Crystal	Case	Functional	Remark	Result
2H-AlN	Y_Al–H_i complex, charge 0, spin 1/2, about Cs symmetry, nucleus: Al with 4 N at 1.88 to 1.89 Å, 3.9 Å from the atom with the most spin, mean of 2 alike	r²SCAN on HSE06 geometries	this charge is never the stable one	quadrupole coupling constant CQ(²⁷Al) 1.60 MHz; local spin population from Voronoi analysis 0.015 electrons
alpha-Al2O3	C_O–La_Al complex, charge -1, spin 1/2, about C1 symmetry, nucleus: Al with 5 O at 1.88 to 2.06 Å and 1 C at 1.89 Å, 1.89 Å from the atom with the most spin	HSE06 hybrid DFT	-	quadrupole coupling constant CQ(²⁷Al) -15.7 MHz; asymmetry parameter of the electric-field-gradient (EFG) tensor 0.19; local spin population from Voronoi analysis 0.011 electrons; spin-up minus spin-down s occupation in the atom's PAW sphere -0.004 electrons; spin-up minus spin-down p occupation in the atom's PAW sphere -0.001 electrons; d contribution to the site's PAW-sphere spin magnetisation 0.005 electrons